Formula & Space group & System & Functional & Remark & Result \\
\hline
Mg2Hg8SeS7Te2 & C2, No. 5 & - & PBE0 & - & calculated bandgap energy 0.88 eV \\
V-Pd compound V4Pd & Fmmm, No. 69 & (1 0 0) face, 7.7-Å-thick slab & r2SCAN meta-GGA & - & WF 3.88 eV \\
barium titanium nickel phosphide (BaTiNiP2) & I-4m2, No. 119 & neutral antisite Ni on the P sublattice (Ni_P), 25-site supercell, all Δμ = 0 relative to the elemental phases & r2SCAN meta-GGA & - & formation energy E_f 3.65 eV \\
zirconium tin germanide (Zr5SnGe2) & Fmmm, No. 69 & Sb-on-Ge substitution (Sb_Ge), on 1 of 8 sublattice sites & DFT (PBEsol) & - & DOS within ~0.4 eV of E_F 0.917 states/eV per atom \\
La6NO5 & C2/m, No. 12 & (0 1 0) face, 5.4-Å-thick slab & HSEsol & - & calculated bandgap energy 0.00 eV \\
Pd-Au-Zn compound Pd3AuZn4 & P4/mmm, No. 123 & - & r2SCAN meta-GGA & - & mean atomic volume 14.4 Å^3/atom \\
HfSnSe2Te2 & C2/m, No. 12 & (1 0 0) face, 12.4-Å-thick slab & HSE06 hybrid DFT & - & calculated bandgap energy 0.00 eV \\
SrPb2Te3 & P-3m1 & neutral Te vacancy (next to 6 Pb), 24-atom cell, from the pure elements & DFT-LDA & doubtful: it includes the strain energy of another functional's geometry & formation energy E_f 2.57 eV \\